Relaxed structures from a DFT study of interstitial H near the interface of SiO2 on GaN(1-100)

They can include metastable forms and reference structures, such as a clean host or a free molecule. Learned potentials proposed many of the starting structures, and made any amorphous part.

A periodic cell (Ga160H9N160O140Si70, charge +1), relaxed in HSE06:
539
Lattice="12.7344 10.3688 0 -12.7344 10.3688 0 -0.7418 0.9081 25.2844" pbc="T T T"
N -1.844 4.701 0.425
N -1.839 15.071 0.425
Ga -1.83 2.725 0.594
N 4.579 4.84 0.641
Ga -1.805 7.935 0.649
Ga 1.393 8.045 0.607
N 10.854 9.887 0.645
N -11.27 10.034 0.606
N 1.463 10.035 0.606
Ga -1.828 13.098 0.6
N 4.571 15.204 0.634
Ga 1.394 18.413 0.611
Ga 1.405 2.794 0.687
N -5.026 4.611 0.704
N 1.396 4.747 0.672
Ga -5.002 8.019 0.692
Ga 7.743 8.017 0.695
N -1.883 9.89 0.652
Ga 1.404 13.163 0.69
N -5.017 14.978 0.703
N 1.396 15.116 0.677
Ga -1.799 18.302 0.656
Ga -8.186 8.055 0.804
Ga 4.555 8.06 0.808
N -8.112 10.011 0.83
N 4.623 10.013 0.833
Ga -8.139 13.249 0.806
Ga 4.593 13.247 0.806
N -5.037 9.988 0.907
N 7.699 9.986 0.907
Ga -5.001 13.065 0.943
Ga 7.73 13.065 0.939
Ga -0.214 0.237 1.495
Ga -3.401 5.363 1.543
Ga -0.253 5.423 1.467
Ga -0.215 10.608 1.497
Ga -3.394 15.732 1.547
Ga -0.251 15.793 1.475
N -0.223 2.187 1.573
Ga 2.969 5.48 1.593
N -3.398 7.312 1.619
N -0.188 7.376 1.584
N -0.222 12.558 1.579
Ga 2.968 15.849 1.598
N -3.389 17.68 1.631
N -0.183 17.745 1.594
Ga -6.569 5.426 1.653
Ga 6.177 5.426 1.654
N -6.578 7.369 1.688
N 2.921 7.422 1.67
N 6.166 7.369 1.684
Ga -3.389 10.582 1.722
Ga 9.349 10.579 1.719
Ga -9.746 10.65 1.692
Ga 2.987 10.652 1.692
N -3.329 12.526 1.729
N 9.403 12.524 1.724
N -9.751 12.601 1.684
N 2.981 12.602 1.689
N 2.92 17.79 1.678
Ga -6.587 10.636 1.837
Ga 6.15 10.638 1.836
N -6.619 12.574 1.835
N 6.113 12.576 1.836
N -0.232 4.785 3.347
Ga -0.225 2.821 3.41
N -3.393 4.774 3.416
N 2.973 4.81 3.434
Ga -0.207 8.008 3.413
N -0.208 9.973 3.377
Ga -0.223 13.194 3.417
N -3.384 15.145 3.424
N -0.228 15.156 3.356
N 2.971 15.18 3.44
Ga -0.202 18.376 3.426
N -0.206 20.34 3.376
Ga -3.365 2.821 3.516
Ga 2.968 2.853 3.5
Ga -9.793 8.025 3.504
Ga -6.579 8 3.523
Ga -3.394 7.972 3.451
Ga 2.944 8.026 3.492
Ga 6.168 8.001 3.514
Ga 9.353 7.971 3.466
N -3.385 9.931 3.526
N 9.352 9.929 3.524
N -9.767 9.982 3.501
N 2.967 9.984 3.502
Ga -3.362 13.192 3.522
Ga 2.967 13.225 3.505
N -6.575 15.17 3.495
N 6.15 15.172 3.497
N -6.584 9.949 3.612
N 6.151 9.951 3.61
Ga -6.582 13.22 3.606
Ga 6.149 13.223 3.606
Ga -1.795 5.417 4.332
Ga 1.351 5.427 4.327
Ga -1.787 15.789 4.348
Ga 1.352 15.799 4.342
N -1.775 2.179 4.406
N 1.357 2.205 4.375
Ga -4.969 5.423 4.388
Ga 4.553 5.442 4.39
N -8.195 7.389 4.43
N -4.973 7.368 4.422
N -1.789 7.368 4.365
N 1.355 7.379 4.394
N 4.548 7.387 4.406
N 7.766 7.367 4.425
Ga -11.381 10.617 4.367
Ga -1.774 10.596 4.375
Ga 1.352 10.62 4.366
Ga 10.963 10.59 4.377
N -1.772 12.552 4.415
N 1.357 12.576 4.384
N 7.774 12.557 4.449
Ga -4.963 15.791 4.392
Ga 4.546 15.813 4.403
N -1.776 17.738 4.393
N 1.356 17.75 4.417
Ga -8.194 10.616 4.455
Ga -4.964 10.598 4.454
Ga 4.543 10.62 4.452
Ga 7.772 10.597 4.45
N -8.195 12.571 4.455
N -4.957 12.557 4.453
N 4.537 12.574 4.461
Ga -1.798 2.826 6.227
Ga 1.362 2.832 6.209
N -4.976 4.788 6.234
N -1.809 4.782 6.187
N 1.363 4.791 6.183
N 4.567 4.795 6.23
Ga -1.803 8.011 6.193
Ga 1.368 8.018 6.218
Ga 4.563 8.022 6.234
N -11.365 9.973 6.212
N -1.787 9.966 6.222
N 1.367 9.975 6.214
N 10.95 9.963 6.223
Ga -1.793 13.202 6.237
Ga 1.363 13.21 6.217
N -4.97 15.157 6.239
N -1.796 15.157 6.206
N 1.364 15.163 6.198
N 4.558 15.168 6.246
Ga -1.778 18.377 6.234
Ga -8.188 8.019 6.268
Ga -4.98 8.012 6.257
Ga 7.762 8.012 6.258
N -8.187 9.97 6.275
N -4.973 9.964 6.282
N 4.548 9.972 6.272
N 7.76 9.963 6.277
Ga -8.178 13.21 6.266
Ga -4.966 13.202 6.272
Ga 4.554 13.215 6.274
Ga 7.766 13.202 6.268
Ga 1.371 18.386 6.25
N -0.217 2.189 7.145
Ga -3.381 5.422 7.147
Ga -0.228 5.418 7.116
Ga 2.957 5.427 7.111
N -0.226 7.372 7.132
N 2.968 7.382 7.143
Ga -0.209 10.614 7.145
Ga 2.949 10.618 7.148
N -9.783 12.565 7.139
Ga -6.57 15.799 7.149
Ga 2.95 15.803 7.142
Ga -0.206 20.971 7.15
N -6.586 7.382 7.174
N -3.371 7.377 7.159
N 6.146 7.383 7.171
Ga -9.786 10.609 7.156
Ga -6.584 10.611 7.16
Ga -3.37 10.608 7.159
Ga 6.154 10.611 7.157
Ga 9.364 10.606 7.155
N -6.571 12.569 7.167
N -3.375 12.564 7.189
N -0.213 12.565 7.161
N 2.95 12.569 7.151
N 6.162 12.569 7.168
N 9.355 12.563 7.182
Ga -3.376 15.793 7.155
Ga -0.215 15.796 7.151
Ga 6.164 15.8 7.153
N -3.369 17.744 7.162
N -0.199 17.748 7.207
N 2.953 17.756 7.207
N 2.965 4.791 8.949
Ga -0.256 8.025 8.939
Ga -0.232 2.825 8.966
N -3.385 4.791 8.995
N -0.239 4.781 8.965
Ga -6.591 8.022 9.009
Ga -3.372 8.019 8.989
Ga 3.008 8.037 8.96
Ga 6.146 8.021 9.007
N -9.776 9.979 8.99
N -6.588 9.973 8.985
N -3.375 9.976 9.002
N -0.213 9.965 8.988
N 2.966 9.972 8.985
N 6.148 9.971 8.984
N 9.353 9.976 8.991
Ga -9.768 13.201 8.955
Ga -6.569 13.219 8.99
Ga -3.389 13.209 9.022
Ga -0.218 13.2 8.986
Ga 2.96 13.204 8.972
Ga 6.169 13.217 8.991
Ga 9.342 13.207 9.016
N -6.57 15.174 8.997
N -3.379 15.158 9.003
N -0.217 15.158 8.999
N 2.952 15.162 8.98
N 6.171 15.17 8.999
Ga -3.364 18.389 8.989
N -0.202 20.339 8.988
Ga -0.179 18.39 9.055
Ga 2.957 18.401 9.057
Ga 1.363 5.403 9.848
N 1.373 7.35 9.758
N -1.803 2.202 9.937
N 1.369 2.191 9.854
Ga -4.965 5.412 9.94
Ga -1.808 5.411 9.943
Ga 4.55 5.449 9.875
N -4.967 7.367 9.873
N 7.76 7.367 9.868
Ga 1.384 10.546 9.929
Ga -11.354 10.589 9.931
Ga -8.183 10.605 9.905
Ga -5 10.634 9.869
Ga -1.787 10.614 9.917
Ga 4.561 10.605 9.898
Ga 7.742 10.632 9.873
Ga 10.949 10.61 9.904
N 1.373 12.521 9.876
N -8.167 12.569 9.872
N 4.568 12.562 9.873
Ga -4.967 15.783 9.932
Ga 1.37 15.831 9.912
Ga 4.558 15.817 9.876
N -8.184 7.398 9.984
N -1.775 7.373 9.96
N 4.529 7.406 9.994
N -4.993 12.59 9.952
N -1.797 12.57 9.953
N 7.741 12.589 9.956
Ga -1.802 15.789 9.952
N -1.78 17.741 9.952
N 1.402 17.774 10.082
H 1.339 7.723 10.699
Ga 1.38 2.884 11.629
Ga 1.387 13.254 11.635
N 4.54 4.843 11.69
N 1.364 4.872 11.686
Ga -4.951 8.046 11.654
Ga 7.769 8.043 11.651
N -8.2 9.974 11.724
N -5.012 9.992 11.669
N 4.547 9.98 11.728
N 7.726 9.988 11.674
N 10.957 9.959 11.72
Ga -8.187 13.24 11.668
Ga 4.573 13.236 11.666
N 1.363 15.206 11.726
N 4.567 15.186 11.683
Ga -1.791 2.851 11.771
N -4.939 4.793 11.809
N -1.832 4.804 11.799
Ga -8.156 8.039 11.845
Ga -1.749 8.001 11.789
N -11.342 9.943 11.755
N 1.398 9.906 11.783
N -1.768 9.955 11.763
Ga -5.025 13.221 11.808
Ga -1.795 13.24 11.779
Ga 7.724 13.217 11.815
N -4.955 15.162 11.795
N -1.827 15.179 11.812
Ga -1.77 18.379 11.772
Ga 4.569 8.055 11.863
Ga 1.415 18.392 12.013
N -9.786 12.62 12.518
N 2.963 12.617 12.527
N -0.158 2.157 12.605
N -6.477 7.35 12.613
N 6.233 7.351 12.629
Ga -3.423 10.611 12.579
Ga 9.337 10.591 12.583
N -3.395 12.537 12.636
N -0.154 12.529 12.617
N 9.344 12.523 12.638
N -3.412 17.805 12.646
Ga -0.21 5.345 12.734
Ga 2.957 5.444 12.665
N -3.391 7.45 12.681
Ga -9.771 10.631 12.715
Ga -6.604 10.566 12.66
Ga -0.2 10.593 12.664
Ga 6.157 10.562 12.673
Ga 3.008 10.678 12.686
N -6.645 12.531 12.721
N 6.101 12.523 12.731
Ga -6.591 15.762 12.652
Ga 2.99 15.799 12.656
Ga 6.152 15.763 12.658
Ga -0.195 20.921 12.685
Ga -3.386 5.456 12.828
Ga -0.212 15.742 12.764
Ga -3.4 15.826 12.812
N -0.234 17.695 12.908
N -0.271 7.265 13.003
Ga 1.421 8.364 12.964
N 3.105 17.751 13.103
N 3.112 7.406 13.281
H -3.377 12.803 13.62
H 9.378 12.783 13.624
H 2.847 10.177 14.136
Si 0.042 2.756 14.242
O -0.179 4.335 14.241
O 2.85 4.468 14.154
O 0.132 9.406 14.196
O 6.088 9.548 14.191
O -6.648 9.558 14.18
O -3.593 9.832 14.185
O 9.179 9.792 14.181
H -9.835 10.301 14.198
Si -9.846 13.25 14.162
Si 2.907 13.256 14.172
O -6.758 14.797 14.178
O 2.882 14.835 14.157
O 5.988 14.79 14.183
Si -3.497 18.57 14.25
Si -6.372 7.99 14.255
Si 6.397 7.985 14.274
Si -3.542 8.242 14.267
Si 0.054 13.123 14.257
Si -6.979 13.227 14.33
Si 5.767 13.222 14.337
O -0.207 14.693 14.261
O -0.21 19.989 14.258
Si -0.57 18.456 14.513
O -3.243 5.109 14.617
Si -0.618 7.973 14.603
O -3.331 15.433 14.589
O 1.512 2.3 14.779
O 1.529 12.672 14.784
O 4.28 12.729 14.816
O -8.465 12.753 14.815
O -7.524 7.091 14.939
O -4.914 7.646 14.899
O 7.855 7.631 14.892
Si 3.634 17.865 14.889
O -2.115 18.136 14.93
O 5.292 7.073 15.023
Si 3.722 7.449 15.016
O -2.159 7.915 15.028
O -1.019 12.208 15.049
O -1.076 1.925 15.053
O -6.063 12.549 15.437
O 6.668 12.546 15.454
O -9.041 8.927 15.687
O 0.109 7.272 15.838
O 3.729 8.906 15.754
O 2.853 16.828 15.84
O 0.17 17.765 15.76
O 2.921 6.418 15.95
Si -3.357 4.733 16.178
Si -3.403 15.069 16.151
O -4.82 4.157 16.514
O -2.416 13.831 16.462
Si -1.36 2.299 16.596
O -2.342 3.547 16.581
Si -1.398 12.624 16.569
O -4.864 14.528 16.553
Si -5.497 13.091 16.847
Si 7.29 13.089 16.838
O 8.278 11.869 17.123
O -4.536 11.863 17.188
O 0.036 2.728 17.267
O -3.085 5.884 17.277
Si -8.833 9.169 17.295
O -0.045 13.116 17.28
O -3.065 16.185 17.263
Si 3.919 9.174 17.358
O -2.001 11.359 17.358
O 10.789 11.406 17.408
Si 0.103 17.962 17.381
Si 0.116 7.543 17.458
Si 2.79 16.789 17.472
Si 2.827 6.408 17.581
O 0.451 9.12 17.564
O 0.409 19.535 17.588
O -9.934 10.298 17.658
O 2.811 10.305 17.689
O 1.249 16.956 17.928
O 1.275 6.561 18.005
O -9.101 7.711 17.961
O 3.642 7.726 18.044
O -7.446 9.628 18.015
O 5.309 9.638 18.051
O -6.498 13.335 18.072
O 6.342 13.32 18.104
O 3.424 15.468 18.143
Si -3.387 11.45 18.198
Si 9.372 11.449 18.191
O -1.247 17.663 18.19
O 3.468 5.101 18.26
O -1.231 7.287 18.276
Si -11.287 9.992 18.493
Si 1.444 9.984 18.494
Si -2.603 16.904 18.628
Si -2.611 6.541 18.669
Si 0.435 2.509 18.816
O -3.712 10.04 18.829
O 9.018 10.029 18.788
Si 0.421 12.877 18.808
O 0.765 11.323 19.022
O 1.647 3.472 19.118
O -11.914 11.341 19.068
O 1.676 13.794 19.061
O -3.791 17.885 19.107
O -3.788 7.524 19.158
O -3.262 12.629 19.296
O 9.424 12.601 19.326
Si 3.112 14.398 19.328
Si 3.103 4.006 19.408
O 4.18 13.204 19.39
Si -7.004 12.927 19.543
Si 5.756 12.932 19.548
O -8.595 13.154 19.456
Si -7.1 9.852 19.612
O 1.835 9.026 19.706
Si 5.646 9.847 19.651
O 1.848 19.381 19.686
O -0.782 2.941 19.762
Si 8.569 8.899 19.831
O -6.673 11.39 19.845
O -0.742 13.315 19.815
Si -4.182 8.91 19.863
O 6.037 11.39 19.886
O -2.308 5.595 19.964
O -2.297 15.989 19.95
O -5.795 8.982 20.06
O 6.96 8.983 20.074
Si -2.133 2.388 20.429
Si -2.12 12.773 20.437
O -8.418 9.575 20.531
O 4.323 9.537 20.554
O -6.332 13.794 20.739
Si -9.81 8.785 20.847
O 6.403 13.779 20.769
O 3.098 15.064 20.79
O 3.101 4.651 20.876
O 3.287 7.214 20.92
Si 2.917 8.766 20.859
O 3.327 17.614 20.924
O -1.851 11.287 20.969
O 10.907 11.274 20.951
O -4.573 5.325 21.178
O 5.459 5.81 21.234
O -3.312 9.105 21.229
O 9.451 9.088 21.191
O -4.574 15.712 21.16
O 5.467 16.17 21.226
Si -2.977 5.064 21.349
Si -2.975 15.458 21.331
O -2.647 3.483 21.49
O -2.655 13.874 21.48
Si -6.046 15.163 21.546
Si 3.87 16.253 21.527
Si 3.864 5.877 21.554
Si 6.687 15.154 21.56
O -0.675 8.996 21.782
Si -2.021 9.917 21.805
O -0.664 19.355 21.783
Si -2.008 20.276 21.789
O 2.064 9.144 22.163
O -10.666 9.158 22.152
O -2.393 5.742 22.731
O -2.391 16.128 22.719
Si 0.581 9.291 22.799
Si 0.59 19.659 22.799
O 3.479 5.8 23.131
O -12.419 10.874 23.126
O 0.319 10.877 23.122
O 3.481 16.157 23.107
O -6.027 15.054 23.169
O 6.695 15.052 23.182
O -2.205 10.426 23.32
O 10.52 10.422 23.3
O -4.52 11.045 23.835
O 8.211 11.041 23.832
O -7.305 11.077 23.895
O 5.428 11.072 23.896
O -10.104 11.266 23.854
O 2.63 11.263 23.855
O -4.467 6.608 23.96
O -4.46 16.977 23.961
Si -2.862 6.459 24.115
O -7.111 6.82 24.139
O 5.634 6.819 24.142
Si -2.855 16.832 24.112
O 0.546 8.431 24.159
O 0.557 18.8 24.161
Si -5.84 5.86 24.261
Si -2.989 11.406 24.294
Si 9.745 11.399 24.285
Si -11.637 11.659 24.268
Si 1.098 11.659 24.268
Si -5.83 16.224 24.258
O -2.644 2.592 24.371
O 0.787 2.85 24.372
Si 4.045 6.626 24.383
O -2.295 7.916 24.375
O -2.643 12.967 24.375
O 0.788 13.22 24.374
Si 4.033 16.985 24.369
O -2.288 18.287 24.381
O -9.264 8.092 24.528
O 3.486 8.104 24.529
H -5.709 8.736 24.462
H 7.048 8.732 24.465
Si -5.873 11.541 24.549
Si 6.861 11.537 24.549
Si -8.702 11.673 24.507
Si 4.032 11.671 24.508
O -8.655 13.265 24.552
O 4.077 13.263 24.552
O -5.779 13.112 24.665
O 6.952 13.108 24.664
H 0.687 5.99 24.992
H 0.685 16.361 24.997
